Calculated properties

When $\mathrm{Lu_{Sc}}$ in Cd$_3$Sc (P6$_3$/mmc, No. 194) (substituted fraction x = 1/6) is calculated with PBEsol, the cell parameter a is 6.301 Å, the cell length c is 4.818 Å, the mean distance between the dopant and its 12 nearest neighbours is 3.115 Å and the volume change per atom is 1.011 %. When stannite SnCdCu$_2$Se$_4$ (I-42m, No. 121) is calculated with PBEsol, the cell parameter a is 5.800 Å and the cell length c is 11.38 Å. In experiments on it, a = 5.834 Å (tetragonal). We ran PBEsol on a sheet of GaTe and found that its cell parameter a is 4.056 Å, its b lattice parameter is 7.012 Å, its average nearest-neighbor distance is 2.544 Å, its vertical distance between the top and bottom atoms is 4.971 Å and its mean interatomic distance between tellurium and its 3 nearest neighbouring atoms is 2.663 Å. When Sn substituting for P (site 1 of 6) in GaAlP2 (Cm) (8.33% Sn) is calculated with PBE, the cell parameter a is 20.52 Å, the b lattice parameter is 3.883 Å, the cell length c is 6.482 Å, the mean distance between the dopant and its 4 nearest neighbours is 2.593 Å and the volume change per atom is 3.132 %. We ran PBEsol on VTa$_2$Si$_6$ (C222, No. 21) and found that its cell parameter a is 4.671 Å, its b lattice parameter is 8.184 Å, its cell length c is 6.482 Å, its crystal density is 7.791 g/cm^3, its average nearest-neighbor distance is 2.516 Å and its minimum interatomic distance is 2.495 Å. When ordered AgCl$_{0.5}$Br$_{0.5}$ (R-3m, No. 166) is calculated with PBEsol, the cell parameter a is 3.944 Å, the cell length c is 19.14 Å, the crystal density is 6.397 g/cm^3, the average nearest-neighbor distance is 2.762 Å and the minimum interatomic distance is 2.742 Å. When SnIn$_3$Pt$_2$ (R3m, No. 160) is calculated with PBE, the cell parameter a is 4.599 Å and the cell length c is 22.51 Å. We ran PBE on BiNaSeTe (R3m, No. 160) and found that its cell parameter a is 4.362 Å, its cell length c is 22.20 Å, its crystal density is 5.972 g/cm^3, its average nearest-neighbor distance is 3.050 Å and its minimum interatomic distance is 3.015 Å. When $\mathrm{C_{N}}$ (next to 3 Mn and 3 Mo) in Mo$_2$MnMgN$_4$ (P-3m1, No. 164) (6.25% C-doped) is calculated with r2SCAN, the cell parameter a is 2.911 Å, the cell length c is 10.90 Å, the mean distance between the dopant and its 6 nearest neighbours is 2.148 Å and the volume change per atom is -0.467 %. When NiPdSi$_2$ (Pmn2$_1$, No. 31) is calculated with PBE, the cell parameter a is 3.414 Å, the b lattice parameter is 5.429 Å and the cell length c is 5.919 Å. When $\mathrm{Bi_{S}}$ (site 2 of 5) in Hg$_5$CdS$_5$Se (P3m1, No. 156) (6.67% Bi-doped) is calculated with PBEsol, the cell parameter a is 4.207 Å, the cell length c is 20.75 Å, the mean distance between the dopant and its 4 nearest neighbours is 2.816 Å and the volume change per atom is 2.029 %. When $\mathrm{La_{Mg}}$ in Zn$_2$MgO$_3$ (Pmm2, No. 25) (substituted fraction x = 1/8) is calculated with r2SCAN, the cell parameter a is 3.280 Å, the b lattice parameter is 9.807 Å, the cell length c is 4.544 Å, the mean distance between the dopant and its 4 nearest neighbours is 2.267 Å and the volume change per atom is 3.234 %.